Calculated properties

With r²SCAN, we obtain for Au3Nb (I4/mmm) a mean E_vac for a set of vacancies of 0.93 eV. Calculations on HgBa (Pm-3m) with r²SCAN yield a mean E_vac for a set of vacancies of 0.98 eV. Calculations on ZnPd2Ba2 (Immm) with r²SCAN yield a mean E_vac for a set of vacancies of 0.78 eV. Calculations on TiV2Tc2Ru (Cmmm) with r²SCAN yield a mean E_vac for a set of vacancies of 3.02 eV. Calculations on BiSnTh2SrSb (P3m1) with r²SCAN+rVV10 yield a mean E_vac for a set of vacancies of 3.01 eV. Calculations on AlSc3Ca3Si2 (Fmmm) with r²SCAN yield a mean E_vac for a set of vacancies of 1.22 eV. With r²SCAN, we obtain for Ti6GeSi (P-4) a mean E_vac for a set of vacancies of 2.48 eV. With r²SCAN, we obtain for ordered TiGe1.5Si0.5 (Pmma) a mean E_vac for a set of vacancies of 0.56 eV. Calculations on Mo3Ti2 (R-3m) with r²SCAN yield a mean E_vac for a set of vacancies of 2.39 eV. Calculations on ReRh (Pbcm) with r²SCAN yield a mean E_vac for a set of vacancies of 2.84 eV. With r²SCAN, we obtain for Ti4Mn3Fe3Ni2 (P-6m2) a mean E_vac for a set of vacancies of 1.79 eV. With PBEsol, we obtain for Cu24PtZr6Li5 (P-4m2) a mean E_vac for a set of vacancies of 1.27 eV.